Computed values

When AuV5 (Cmmm) is calculated with PBEsol (remark: without LO-TO splitting), the ω_max(Γ) is 292 cm^-1.

We ran PBEsol on Ag4Cu5 (P-1) (remark: without LO-TO splitting) and found that its ω_max(Γ) is 212 cm^-1.

We ran PBEsol on AgAs3Sn2 (Cc) (remark: without LO-TO splitting) and found that its ω_max(Γ) is 223 cm^-1.

We ran PBEsol on F4MnZn (P2_1/c) (remark: not the ground state; without LO-TO splitting) and found that its ω_max(Γ) is 481 cm^-1.

We ran PBEsol on HfNi2Ti (R-3m) (remark: without LO-TO splitting) and found that its ω_max(Γ) is 257 cm^-1.

We ran PBEsol on C4MoSi2Ta (P3m1) (remark: without LO-TO splitting) and found that its ω_max(Γ) is 812 cm^-1.

When CaS3Sn2 (I4/mmm) is calculated with PET-OMAD-S (machine-learned potential) (remark: without LO-TO splitting), the ω_max(Γ) is 224 cm^-1.

We ran PBEsol on HfZr2N (R-3m) (remark: without LO-TO splitting) and found that its ω_max(Γ) is 491 cm^-1.

We ran PBEsol on MnIr2Al4 (R-3m) (remark: without LO-TO splitting) and found that its ω_max(Γ) is 378 cm^-1.

When CaIn4Zn (Cmcm) is calculated with MACE-MPA-0 (machine-learned potential) (remark: without LO-TO splitting), the ω_max(Γ) is 149 cm^-1.

We ran PET-OMat-S (machine-learned potential) on Cd5SSeTe3 (Cm) (remark: without LO-TO splitting) and found that its ω_max(Γ) is 244 cm^-1.

We ran PET-MAD-S 1.6 (machine-learned potential) on Al2CuPtRu2 (P4/mmm) (remark: without LO-TO splitting) and found that its ω_max(Γ) is 334 cm^-1.

We ran PET-OMAD-S (machine-learned potential) on MgSeTe3Zn3 (Cm) (remark: without LO-TO splitting) and found that its ω_max(Γ) is 284 cm^-1.

When BiCaPd (F-43m) is calculated with PBEsol (remark: without LO-TO splitting), the ω_max(Γ) is 188 cm^-1.

We ran SevenNet-l3i5 (machine-learned potential) on O4RuY (P2_1/c) (remark: without LO-TO splitting) and found that its ω_max(Γ) is 678 cm^-1.

When Al3PtRu2 (P4/mmm) is calculated with PET-OMat-S (machine-learned potential) (remark: without LO-TO splitting), the ω_max(Γ) is 352 cm^-1.

When Co3Fe2Pd3 (P3m1) is calculated with SevenNet-0 (machine-learned potential) (remark: without LO-TO splitting), the ω_max(Γ) is 275 cm^-1.

When BiLaNi (F-43m) is calculated with PBEsol (remark: without LO-TO splitting), the ω_max(Γ) is 143 cm^-1.

When MgSe3Zn2 (I-4m2) is calculated with PBEsol (remark: without LO-TO splitting), the ω_max(Γ) is 320 cm^-1.

When CoPTe (P2_13) is calculated with PET-OMat-S (machine-learned potential) (remark: without LO-TO splitting), the ω_max(Γ) is 361 cm^-1.

When Au2AgInSb (P3m1) is calculated with PBEsol (remark: without LO-TO splitting), the ω_max(Γ) is 128 cm^-1.

When Ag2CuPS4 (I-4) is calculated with PBEsol (remark: without LO-TO splitting), the ω_max(Γ) is 467 cm^-1.

We ran MACE-MPA-0 (machine-learned potential) on CrMoW (P4/nmm) (remark: without LO-TO splitting) and found that its ω_max(Γ) is 277 cm^-1.

We ran PBEsol on La2PtSn2 (C2/m) (remark: without LO-TO splitting) and found that its ω_max(Γ) is 171 cm^-1.

When Au2BaCa (Fm-3m) is calculated with PBEsol (remark: without LO-TO splitting), the ω_max(Γ) is 144 cm^-1.

We ran PBEsol on CsZnInP2 (C2/m) (remark: without LO-TO splitting) and found that its ω_max(Γ) is 336 cm^-1.

When N2PSnZr4 (P-6m2) is calculated with PBEsol (remark: without LO-TO splitting), the ω_max(Γ) is 506 cm^-1.

When Na6CdGe2 (C2/m) is calculated with PBEsol (remark: without LO-TO splitting), the ω_max(Γ) is 211 cm^-1.

When BaAg3Sb2 (C2/m) is calculated with PET-OMAD-S (machine-learned potential) (remark: without LO-TO splitting), the ω_max(Γ) is 159 cm^-1.

We ran PBEsol on Ti2PtCuAl2 (P-6m2) (remark: without LO-TO splitting) and found that its ω_max(Γ) is 361 cm^-1.

We ran PET-MAD-S 1.6 (machine-learned potential) on GaNbPd (I4mm) (remark: without LO-TO splitting) and found that its ω_max(Γ) is 245 cm^-1.

When CoNi2Pt (I-4m2) is calculated with PBEsol (remark: without LO-TO splitting), the ω_max(Γ) is 254 cm^-1.